r²SCAN run on α′-V2NaO5 finished: mass density = 3.50 g/cm³, ΔE vs. competing phases = -17 meV atom⁻¹, energy of cohesion = 5.65 eV per atom [experiment: V2NaO5 (α', Pmn21): density = 3.47 g/cm³ (X-ray density from lattice constants)]